Computed values

[MACE-MPA-0 (machine-learned potential)] SrAu2In5 (C2/m): softest optical mode frequency at q = 0 (negative if unstable) = 31.92 cm-1
[GGA-PBEsol] Sr2AuN (R-3m): softest optical mode frequency at q = 0 (negative if unstable) = 62.32 cm-1
[HISS] Si2CN4 (Aea2), -1.2% uniaxial strain along [100]: softest optical mode frequency at q = 0 (negative if unstable) = 106.9 cm-1
[DFT-LDA] PbS (lead(II) sulfide) (P21/m), at p = 1.5 GPa: softest optical mode frequency at q = 0 (negative if unstable) = 39.55 cm-1